Ba$_{2}$NiPt$_{4}$Sn$_{3}$ in P-4m2, Mössbauer signal from 119Sn nuclei
functional: r²SCAN
average Mössbauer isomer shift (IS) referenced to CaSnO$_{3}$ or SnO$_{2}$: 1.78 mm/s

Sc$_{2}$CoAgSn$_{2}$ in P3m1, Mössbauer signal from 119Sn nuclei
functional: r²SCAN
average Mössbauer isomer shift (IS) referenced to CaSnO$_{3}$ or SnO$_{2}$: 1.64 mm/s

Ca$_{3}$CuSn$_{3}$ in C2/m, Mössbauer signal from 119Sn nuclei
functional: r²SCAN
average Mössbauer isomer shift (IS) referenced to CaSnO$_{3}$ or SnO$_{2}$: 1.92 mm/s

Ca2IrCu3Sn4 in P-4m2, 119Sn Mössbauer spectrum
functional: r²SCAN
average Mössbauer isomer shift (IS) referenced to CaSnO$_{3}$ or SnO$_{2}$: 1.82 mm/s

Ca$_{5}$Sn$_{3}$ in I4/mcm, Mössbauer signal from 119Sn nuclei
functional: r²SCAN
average Mössbauer isomer shift (IS) referenced to CaSnO$_{3}$ or SnO$_{2}$: 1.91 mm/s

CoPt2Sn4 in R-3m, 119Sn Mössbauer spectrum
functional: r²SCAN
average Mössbauer isomer shift (IS) referenced to CaSnO$_{3}$ or SnO$_{2}$: 1.91 mm/s

Sc$_{2}$Zr$_{4}$Sn$_{3}$N$_{3}$ in C2/c, Mössbauer signal from 119Sn nuclei
functional: r²SCAN
average Mössbauer isomer shift (IS) referenced to CaSnO$_{3}$ or SnO$_{2}$: 2.05 mm/s

Sr$_{3}$Cu$_{8}$Sn$_{4}$ in P6$_{3}$mc, Mössbauer signal from 119Sn nuclei
functional: r²SCAN
average Mössbauer isomer shift (IS) referenced to CaSnO$_{3}$ or SnO$_{2}$: 1.73 mm/s